At the r2SCAN level, trigonal Nb2AuAgS4 (P-3m1) shows a D(E_F) with spin-orbit interaction of 0.06 per eV per atom.
At the r2SCAN+U+rVV10 level, Cr(NH3)4(OH)Cl2·2H2O (P-1) shows a theoretical minimum direct band gap of 4.11 eV.
At the r2SCAN level, KHgBC3N3Cl (P21/c) shows a nearest-neighbour bond length d(C–N) of 1.16 Å, a nearest-neighbour bond length d(B–C) of 1.56 Å, a nearest-neighbour bond length d(Hg–B) of 2.19 Å, a nearest-neighbour bond length d(Hg–Cl) of 2.39 Å and a nearest-neighbour bond length d(K–N) of 2.89 Å.
At the r2SCAN level, Ti2NiPd (Pm) shows a d ln μ/d ln V of the magnetic moment μ of 0.26 and a K of 161 GPa.
According to r2SCAN, monoclinic TeSeO4 (Cc) has a bulk modulus divided by modulus of rigidity of 1.57, a longitudinal sound velocity v_L of 3.70 km/s, a S-wave velocity V_S of 2.17 km/s, an average sound speed v_avg of 2.41 km/s, a Θ_D of 286 K and a minimum lattice thermal conductivity of 0.71 W m-1 K-1.
At the r2SCAN level, Nb4Mo5 (P-3m1) shows a formation enthalpy of -0.13 eV/atom.
At the r2SCAN level, rhombohedral PtSi64 (R-3m) shows a theoretical E_gap with SO coupling of 0.50 eV.
At the HSE06 level, monoclinic ThCs2Se3 (C2/m) shows a theoretical energy gap of 3.27 eV.
According to r2SCAN, ZrFe4Zn (F-43m) has an occupation n_4d per Zr atom of 3.4, a centre of gravity of the occupied Zr 4d states with respect to the Fermi energy of -2.34 eV, an occupation n_3d per Fe atom of 6.8, a centre of gravity of the occupied Fe 3d states with respect to the Fermi energy of -2.40 eV, an occupation n_3d per Zn atom of 9.9 and a centre of gravity of the occupied Zn 3d states with respect to the Fermi energy of -7.23 eV.
At the r2SCAN level, 193Ir Mössbauer spectroscopy of cubic Ir7Hf4Si6 (Im-3m) shows an average isomer shift relative to Ir metal of 0.02 mm/s.
According to r2SCAN, Zr2TiNi3PdAs4 (Pm) has a Zr 4d contribution to N(E_F) in states per eV per Zr atom of 0.20, a Ti 3d contribution to N(E_F) in states per eV per Ti atom of 0.34, a Ni 3d contribution to N(E_F) in states per eV per Ni atom of 0.16, a Pd 4d contribution to N(E_F) in states per eV per Pd atom of 0.068, an As 4s contribution to N(E_F) in states per eV per As atom of 0.004 and an As 4p contribution to N(E_F) in states per eV per As atom of 0.062.
According to r2SCAN, hexagonal Cs2I4O11 (P6_3) has an avg. Bader charge (Cs) of 0.92 e, an avg. Bader charge (I) of 2.67 e and an avg. Bader charge (O) of -1.14 e.